Simulation summary

aniline adsorbed on bare diamond(100), with symmetric dimers (2×1), adsorbed without dissociation, 0.99/nm²
functional: r²SCAN+rVV10
shortest C–C adsorbate–surface bond: 1.54 Å
largest change in carbon-carbon bond length on adsorption: 0.180 Å
largest-magnitude change in C-N bond length on adsorption (signed): -0.010 Å
largest-magnitude change in C-H bond length on adsorption (signed): 0.010 Å